{"formula": "BiSbTeSe2", "case": "sheet", "xc": "PW91", "remark": "doubtful: it includes the strain energy of another functional's geometry", "mixing enthalpy ΔH_mix with respect to BiSbTe3 and BiSbSe3 in the same 2D structure [meV atom⁻¹]": 19.70}
{"formula": "Bi2Sb2TeSe5", "case": "sheet", "xc": "DFT-PBE", "mixing enthalpy ΔH_mix with respect to BiSbTe3 and BiSbSe3 in the same 2D structure [meV atom⁻¹]": 20.72}
{"formula": "Bi2Sb2Te5Se", "case": "sheet", "xc": "DFT-PBE", "mixing enthalpy ΔH_mix with respect to BiSbTe3 and BiSbSe3 in the same 2D structure [meV atom⁻¹]": 5.256}